Computed values

Task: estimate the DFT-r2SCAN result for As substituting for Si paired with Ga substituting for Si (AsSi–GaSi) in alpha-quartz silica (most stable configuration of each charge state) (remark: not checked against measurements).
Answer: minimum principal component of the elastic dipole tensor for q = 0 (positive = expansive) -1.1 eV, P2 (q = 0), elastic dipole tensor eigenvalue with P1 ≤ P2 ≤ P3 (positive for expansion) 1.6 eV and largest principal value of the elastic dipole tensor in charge state 0 (positive for lattice expansion) 3.7 eV